DFT results

(110) surface of silicon with every outermost atom terminated by a single hydrogen atom, etch step Cl2(g) → Cl (held as an anion, near the surface but with no covalent bond to it) + Cl (on the site's neighbour Si), with the surface's Si-Si parted, and Si-H formed (the first reaction of Cl2 near the Si-Si chain bond of (*Si)(*SiH)2SiH), 1.25 nm² cell
functional: rev-vdW-DF2//r2SCAN+rVV10
remark: r2SCAN+rVV10 missed its lab check on barriers; a lower path may exist; another bond may react more easily; the path was followed in a higher electronic state
barrier height ΔE‡ above the adsorbed pre-reaction complex: 0.65 eV
transition-state energy relative to the separated reactants: 0.43 eV
reverse barrier height: 0.32 eV
Ea,overall (largest value of later-state energy minus earlier-state energy): 0.65 eV

α-cristobalite SiO2(101) at a single-silanol coverage of 4.9 groups/nm², etch step (*O)SiF(CH3)2 + H2O(g) → *OH + SiF(CH3)2(OH)(g) (H2O breaking the last Si-O back bond), 1.63 nm² cell
functional: HSE06-D3(BJ)//r2SCAN+rVV10 with a ωB97M-V cluster correction
remark: r2SCAN+rVV10 missed its lab check on barriers
barrier height ΔE‡ above the adsorbed pre-reaction complex: 1.63 eV
transition-state energy relative to the separated reactants: 0.98 eV
E(TS) − E(adsorbed products): 1.27 eV